Simulation summary

Fe4MnSi3 in Amm2 / r²SCAN+DMFT at 600 K with a fixed double counting / daylight transmittance of a metal's 10 nm film by DMFT: 31 % / paramagnet's gap in DMFT's optics: 0.0 eV / weight of the conductivity under 0.5 eV by DMFT, as a share of the bands': 97 % / absorption coefficient at 5000 nm by DMFT: 21.7 per μm / reflectance at 5000 nm by DMFT: 80 % / solar absorptance of a flat surface by DMFT: 48.8 %
Cu2SiTeSe2 in Imm2 / DFT-r2SCAN / bulk modulus: 67 GPa
rock-salt YBi in Fm-3m / DFT-r2SCAN / density: 7.83 g/cm³ / energy above competing phases: -277 meV/atom / cohesive energy: 4.33 eV/atom / states at Fermi level: 0.11 per eV per atom
Sn2La in Cmmm / DFT-r2SCAN / shear modulus: 28 GPa / Young's modulus: 70 GPa
BaTeS3 in Pnma / r²SCAN+rVV10 / density: 4.25 g/cm³ / energy above competing phases: -33 meV/atom / cohesive energy: 3.88 eV/atom
In2Ge2O7 (indium germanate) in Fd-3m, (331) slab / DFT-r2SCAN (remark: may be polar) / surface energy: 1.61 J/m2
SrAlSiN3 in Cc, gap: HSE06, wavelength: 589, thickness: 500 / an independent-particle absorption spectrum (r²SCAN, shifted to HSE06's gap) / theoretical height of the onset of absorption above the band gap: 0.60 eV / refractive index at 589 nm: 2.12 / birefringence at 589 nm: 0.066
Pt2Te3 (0001) surface in R-3m / DFT (LDA) / surface energy: 0.25 J/m2
CuMn2(PO4)2 in P-1 / r²SCAN+U / formation energy: -2.23 eV/atom
Na4ZnP2 in R-3m / r²SCAN+rVV10 / bulk modulus: 27 GPa
Cr3Ge in Pm-3n / DFT-r2SCAN / largest atomic moment: 2.05 μB / magnetisation: 0.00 T / size of the spin polarisation at Fermi level: 0.00 % / lead of parallel spins over the best other order: -73 meV per magnetic atom
BaTa2O6 (barium metatantalate) in Fm-3m / MPB, on r²SCAN with the gap of HSE06 / shortest wavelength at which a waveguide's dispersion is anomalous: 693 nm
Nb2TaC2 (010) surface in C2/c / DFT-r2SCAN / surface energy: 2.96 J/m2
Mg2GaSbO6 in R3, temperature: 300, mass of: Mg, mass: 96.0 / Boltzmann equation in r²SCAN, with Mg's mass set to 96 / share of the lattice thermal conductivity that is tunnelling between modes at 300 K by the Boltzmann equation in r2SCAN, with one element's mass changed: 2.72 % / share of the heat-carrying phonons' scattering that is by four-phonon collisions at 300 K by the Boltzmann equation in r2SCAN, with one element's mass changed: 4.4 % / free path beyond which half of the heat is carried at 300 K by the Boltzmann equation in r2SCAN, with one element's mass changed: 70.6 nm / lattice thermal conductivity along a at 300 K by the Boltzmann equation in r2SCAN, with one element's mass changed: 10.04 W/(m K) / lattice thermal conductivity along b at 300 K by the Boltzmann equation in r2SCAN, with one element's mass changed: 10.04 W/(m K) / lattice thermal conductivity along c at 300 K by the Boltzmann equation in r2SCAN, with one element's mass changed: 9.61 W/(m K)
Sr2SbBr in R-3m / r²SCAN+rVV10 / bulk modulus: 26 GPa
Ag4SiO4 (silver orthosilicate) in P4_2/n / DFT-r2SCAN / density: 6.64 g/cm³ / energy above competing phases: -9 meV/atom / cohesive energy: 4.16 eV/atom